Simulation summary

r2SCAN+rVV10 predicts that Co2Ni2AsP (Imma, orthorhombic) (remark: doubtful: the average over energy may be far from the value at the Fermi level itself, and can even change the other way) has a DOS within ~0.4 eV of EF of 0.394 states/eV per atom.
AM05 predicts that Co2PtGa3 (P4/mmm, tetragonal) has a DOS within ~0.4 eV of EF of 0.437 states/eV per atom.
LDA gives CuSiTe3 (R-3) a DOS within ~0.4 eV of EF of 0.645 states/eV per atom.
optB88-vdW gives Ti2C (P-3m1, trigonal) a DOS within ~0.4 eV of EF of 0.905 states/eV per atom.